Computed values

Formula, Symmetry, Case, Method, a [Å], Cell parameter along the b axis [Å], c lattice constant [Å], Average nearest-neighbor distance at the 6-coordinate dopant site [Å], Volumetric strain based on volume per atom [%]
SSeSn, P2₁/m, "Al_Sn, 25% Al substitution", r2SCAN+D3(BJ), 5.776, 3.700, 6.453, 2.521, -7.050